DFT results

MoRu3 (Pmm2, No. 25), +1% uniaxial deformation along [010]
functional: PBEsol
DOS within ~0.2 eV of EF: 0.909 states/eV per atom
Fermi velocity averaged over the Fermi surface: 4.608 10⁵ m/s
energy relative to the unstrained structure: 2.301 meV per atom
tension-positive uniaxial stress: 5.330 GPa

K2Li4SbAs (Pmm2), +2.25% biaxial strain in the (001) plane
functional: SCAN
computed minimum direct band gap: 1.194 eV

Au3InSb2 (Cmcm)
functional: rSCAN
remark: doubtful: it includes the strain energy of another functional's geometry
heat of formation: -0.09 eV atom⁻¹

Sr2HgPAs (Cmc21, No. 36)
functional: SevenNet-0 (machine-learned potential)
remark: doubtful: it relaxed to a cell whose proportions differ from the given one's by over 8%
heat of formation: -0.85 eV atom⁻¹

Fe3Pt (Immm, No. 71)
functional: PBEsol
net magnetization: 2.13 Bohr magnetons per atom
experimental value: Fe3Pt (Cu3Au (L1_2) type, ordered, Pm-3m): saturation moment per atom 2.2 μB (extrapolated to 0 K, magnetization)

Ni2CoGaO6 (R3, No. 146)
functional: MACE-MPA-0 (machine-learned potential)
V/N: 9.6 Å³/atom

MnNi6Ga (P4/mmm, No. 123), -2.4% [001] uniaxial strain, lateral dimensions fixed
functional: LAK
DOS within ~0.2 eV of EF: 0.413 states/eV per atom
spin polarization P close to the Fermi level: -25.72 %
maximum spin magnetic moment on a single atom: 3.676 μB

Rh3Cu2Ag2 (Cmcm, No. 63)
functional: PET-OMat-S (machine-learned potential)
heat of formation: 0.15 eV atom⁻¹

LaPt (P63/mmc)
functional: HSE12s+SOC
computed VBM–CBM gap: 0.00 eV
experimental value: LaPt (Cmcm): band gap 0 eV (a metal, no gap)

Ga3AlNAs3 (R3m)
functional: PBEsol
V/N: 19.9 Å³/atom

Ni7Hg (Fm-3m, No. 225)
functional: PBEsol
DOS within ~0.2 eV of EF: 1.442 states/eV per atom
spin polarization P close to the Fermi level: -71.77 %
G_Hill: 85.52 GPa
Young's modulus (Voigt–Reuss–Hill average): 225.2 GPa
stiffness matrix element C11: 272.2 GPa
stiffness matrix element C12: 170.7 GPa

WIr5 (Amm2, No. 38), biaxially strained by +1.2% in the (100) plane
functional: r2SCAN
longest W–neighbour distance in the first coordination sphere: 2.809 angstrom
strain along the (100) plane normal: -0.791 %